Calculated properties

AgAsS (space group Pnma)
functional: PBEsol
E_f: -0.06 eV per atom

Sn7TiO16 (space group C2)
functional: PBEsol
E_f: -1.93 eV per atom

Ga2Au2Y (space group I4/mmm)
functional: rMS-RPBEl
remark: doubtful: it includes the strain energy of another functional's geometry
E_f: -0.70 eV per atom

Pt3PdNi4 (space group P4mm)
functional: HSE06
remark: doubtful
E_f: -0.26 eV per atom